Calculated properties

wurtzite AlN in P63mc, Tc on Al's site, charge -1, spin 5/2, about C3v symmetry, nucleus: Al with 4 N at 1.84 to 1.90 Å, 3.15 Å from the atom with the most spin, mean of 3 alike / r2SCAN on HSE06 geometries / e²qQ/h of ²⁷Al: -2.54 MHz / Voronoi spin population of the atom: 0.014 electrons